First-principles data

| compound | symmetry | case | expt. | theory | remark | result |
|---|---|---|---|---|---|---|
| demicheleite-(Br) (BiSBr) | No. 62 | - | optical gap 1.96 eV (optical absorption) | r2SCAN+D3(BJ) | - | calculated widest gap near the Fermi level 2.332 eV; calculated gap between filled and empty levels 2.332 eV |
| Al6Se5S | No. 8 | neutral Se_i, 36-atom host supercell | - | r2SCAN+D3(BJ)-ATM | - | calculated widest gap near the Fermi level 1.588 eV; calculated gap between filled and empty levels 1.588 eV |
| BN | No. 42 | neutral V_B, 24-atom host supercell | undoped BN (hexagonal, P63/mmc): band gap 6.4 eV (approximate) | PBE | doubtful: the moment doesn't fit the electron count, so bands are partly filled on this k-mesh | calculated widest gap near the Fermi level 2.435 eV; calculated gap between filled and empty levels 0.000 eV |
| Al6P5As | No. 6 | neutral V_Al (site 2 of 6), 24-atom host supercell | - | PBE0 | doubtful: the moment doesn't fit the electron count, so bands are partly filled on this k-mesh | calculated widest gap near the Fermi level 1.262 eV; calculated gap between filled and empty levels 0.000 eV; net spin moment of the cell 0.750 μB; largest spin moment on one atom 0.250 μB |
| ordered Sc0.5In0.5N | No. 166 | neutral Li_i, +1.6% biaxial strain in the (0001) plane (cubic {111}), 28-atom supercell | - | PBEsol | - | calculated widest gap near the Fermi level 2.067 eV; calculated gap between filled and empty levels 0.000 eV |
| MgZn5S4Te2 | P3m1 | neutral S vacancy (site 2 of 4), 36-atom cell | - | HSE06@PBE | - | calculated widest gap near the Fermi level 1.126 eV; calculated gap between filled and empty levels 1.126 eV |
| GaP | - | neutral V_P, 32-atom host supercell | undoped GaP (zinc-blende, F-43m): band gap 2.3 eV (indirect) | PBEsol | doubtful | calculated widest gap near the Fermi level 0.857 eV |
| TiSiN2O | No. 4 | - | - | rSCAN | - | calculated widest gap near the Fermi level 2.814 eV; calculated gap between filled and empty levels 2.814 eV |